{"compound": "Al3 O6 V1", "space_group": "R3", "method": "HSE", "bulk modulus in HSE06 [GPa]": 249, "shear modulus in HSE06 [GPa]": 129, "Young's modulus in HSE06 [GPa]": 330}